With r2SCAN+rVV10, we obtain for In2Te2S in Imm2 an In–S nearest-neighbor distance of 2.42 Å and an In–Te nearest-neighbor distance of 2.81 Å.

Calculations on monoclinic BaZnFeF7 in #14 with r2SCAN+U and HSE06 yield a wavenumber of the most intense infrared band of 475 1/cm, an IR intensity of the most intense mode of 359 km/mol, an IR intensity summed over all modes of 2691 km/mol and a highest infrared-active longitudinal optical mode frequency of 582 1/cm.